The band of the antisymmetric P-H stretch of PH2 bonded to Si (one mode per cell) at the reacting site after the step PH3(g) → PH2* + H* (at an adatom and the nearest rest atom (bare Si and bare Si)) on clean Si(111)-2×2 with adatoms (supercell cross-section 1.5 nm²) was studied in r²SCAN+rVV10 (remark: the product may have lower forms), where its mean length of the stretching bonds equals 1.424 Å and its Cartesian force constant between the bond's two atoms (along the bond) equals 19.4 eV/Å².